Cr at the Σ5 (210)[001] symmetric tilt grain boundary in fcc Cu, substituting for Cu 1.7 Å from the boundary plane, one solute atom per 0.86 nm² / r2SCAN meta-GGA (remark: this method missed its lab check) / E_seg relative to a substitutional site in bulk Cu (negative if bound): -0.26 eV
Ta at the coincidence interface of Cu(111) with Ta-terminated trigonal Ta2N(0001), substituting for Cu 1.0 Å from the interface plane, one solute atom per 0.72 nm², matched at 13:9 surface cells, rotated by 13.9°, Ta2N strained by -1.2% and -1.2% / r2SCAN meta-GGA (remark: not checked against measurements; an idealized interface, with no sites tried inside the Ta2N) / E_seg relative to a substitutional site in bulk Cu (negative if bound): -0.54 eV